Calculated properties

compound  symmetry  case  functional  result
ZrTiMn2Cu8Ga4  #139  -  PBEsol+DMFT  largest persistent d-electron local moment in the paramagnet 3.579 μB; largest instantaneous d-shell magnetic moment 3.709 μB
Zr3Nb3Ir2  Pmm2  +3.38% shear strain between [100] and [001]  PBEsol+DMFT  largest persistent d-electron local moment in the paramagnet 0.092 μB; largest instantaneous d-shell magnetic moment 1.739 μB; mass enhancement m*/m 1.049
FeNi9Zn2  #123  at 7.5 GPa  PBEsol+DMFT  largest persistent d-electron local moment in the paramagnet 2.285 μB; largest instantaneous d-shell magnetic moment 2.595 μB
CuSnOS  #129  on the lattice of CuGeOS  PBEsol+DMFT  largest persistent d-electron local moment in the paramagnet 0.026 μB; largest instantaneous d-shell magnetic moment 0.466 μB; mass enhancement m*/m 1.013
TiPd2  I4/mmm  -  PBEsol+DMFT  largest persistent d-electron local moment in the paramagnet 0.136 μB; largest instantaneous d-shell magnetic moment 1.591 μB; mass enhancement m*/m 1.145
RhNi4  #139  -2% biaxial strain in the (001) plane  PBEsol+DMFT  largest persistent d-electron local moment in the paramagnet 0.319 μB; largest instantaneous d-shell magnetic moment 1.271 μB; mass enhancement m*/m 2.017
Cr2NiPt5  #139  -  PBEsol+DMFT  largest persistent d-electron local moment in the paramagnet 3.449 μB; largest instantaneous d-shell magnetic moment 3.710 μB
Fe2Au6Li  #12  on the lattice of Fe2Au6Cu  PBEsol+DMFT  largest persistent d-electron local moment in the paramagnet 2.725 μB; largest instantaneous d-shell magnetic moment 2.837 μB
Fe3Pd3Pt2  #47  -  PBEsol+DMFT  largest persistent d-electron local moment in the paramagnet 2.844 μB; largest instantaneous d-shell magnetic moment 2.978 μB
Mn5Fe  #65  -  PBEsol+DMFT  largest persistent d-electron local moment in the paramagnet 3.598 μB; largest instantaneous d-shell magnetic moment 3.743 μB
VMoP2  #187  -  PBEsol+DMFT  largest persistent d-electron local moment in the paramagnet 0.287 μB; largest instantaneous d-shell magnetic moment 1.883 μB; mass enhancement m*/m 1.200
Mn2Co2PdPt5Ni6  Fmm2  -  PBEsol+DMFT  largest persistent d-electron local moment in the paramagnet 3.890 μB; largest instantaneous d-shell magnetic moment 4.007 μB